First-principles data

NiAs-type CrTe [P63/mmc]
functional: r2SCAN meta-GGA
net magnetic moment μ: 2.00 μB per atom
measured: saturation moment per atom = 1.2 μB

Ni<sub>2</sub>Y [P6/mmm, #191]
functional: r2SCAN meta-GGA
net magnetic moment μ: 0.00 μB per atom

Co2VIn [P4/mmm]
functional: r2SCAN meta-GGA
net magnetic moment μ: 0.07 μB per atom

AgBr<sub>4</sub>CuLi [Imma, #74]
functional: r²SCAN+rVV10
net magnetic moment μ: 0.00 μB per atom

RbCrTe2 [P-3m1]
functional: r²SCAN+rVV10
net magnetic moment μ: 0.00 μB per atom

MgMn2I6 [C2/m]
functional: r²SCAN+U+rVV10
net magnetic moment μ: 0.00 μB per atom

Br<sub>3</sub>EuFr [Cmcm, #63]
functional: r²SCAN+rVV10
net magnetic moment μ: 1.40 μB per atom

Li2CuFeO4 [P2/m]
functional: r²SCAN+U
net magnetic moment μ: 0.00 μB per atom